Computed values

crystal & system & functional & q$_{IAO}$(central Ti) [e] & partial charge on the leaving nitrogen from intrinsic atomic orbital analysis [e] \\
\hline
third transition state in the aqueous cleavage of the Ti-N bond of Ti(OH)3-NHTi(OH)3 (a cluster model of the oxidised surface of a nitride of Ti) by HF2⁻ with NH4⁺ & 3 further explicit waters, etchant at 1 mol/L, its parts already together, a path on which the metal first binds the new group; at this point: Ti-N breaks & ωB97M-V/SMD//B3LYP-D4 & 1.57 & -0.96 \\